At the r²SCAN level, Ga5Mo2 (space group P4/mbm, tetragonal) shows a ρ of 8.09 g/cm^3, a ΔE vs. competing phases of 57 meV atom⁻¹, a cohesive energy of 3.76 eV atom⁻¹ and a DOS(EF) of 0.47 per eV per atom. According to Boltzmann equation in r²SCAN, MnO4Sc2 (space group Fd-3m, cubic) (remark: without scattering by spins) has a ratio of κL in the most conductive direction to that in the least conductive at 300 K (Boltzmann transport, r²SCAN) of 1.00, a lattice contribution to the thermal conductivity along the least conducting axis at 300 K, calculated by solving the BTE with the r²SCAN functional of 17.22 W m-1 K-1 and an average lattice thermal conductivity at 300 K from the Boltzmann transport equation with r2SCAN of 17.22 W m-1 K-1. At the r²SCAN level, MAX-phase AlNTi2 shows a r2SCAN product λ⟨ω²⟩ of EPC constant and mean square phonon frequency of 496 meV² and an Allen-Dynes logarithmic average frequency ωln calculated with the r2SCAN functional of 36.1 meV. According to r²SCANh, N6Sr (space group Fddd, orthorhombic) has a volume of 14.9 Å³ per atom. At the r²SCAN, for the best-conducting or the mean polarisation level, CaGe7Rh3 (space group R-3c, rhombohedral) (remark: above a zero of ε1 at 0.60 eV that is too damped to count) shows a lowest plasmon excitation energy (polarization-averaged or polarized along the best-conducting direction) of 17.74 eV. At the r²SCAN level, a (010) slab of orthorhombic O4SnW shows a γ_surf of 0.34 J m-2. At the Boltzmann equation in r²SCAN+U level, Cu11Mn13O32 (space group R32, rhombohedral) (temperature: 300) shows a mean relative phonon linewidth at 300 K (BTE, r2SCAN+U) of 9.72 %. According to HSE, corundum-type Mg4O9Ta2 has a theoretical direct gap Eg^dir of 5.98 eV and a bandgap calculated with spin–orbit coupling (SOC) of 5.92 eV.